DFT results

* PtRh₅V₆ in Immm: r2SCAN maximum spin moment within an atomic sphere 1.14 μB, energy change from the most favourable altermagnetic order to the most favourable competing order -13 meV per magnetic atom
* AlCeSi₂ in P-3m1: r2SCAN maximum spin moment within an atomic sphere 0.90 μB
* IrFeBaO₆ in P312: r²SCAN+U maximum spin moment within an atomic sphere 3.83 μB
* Ni₂MnMoP₄ in Pmm2: r2SCAN maximum spin moment within an atomic sphere 2.34 μB